Simulation summary

r²SCAN predicts that Ba$_4$IrAg$_2$ (C2/m) has an average QTAIM charge of Ba of 0.95 e, an average QTAIM charge of Ir of -1.95 e and an average QTAIM charge of Ag of -0.93 e.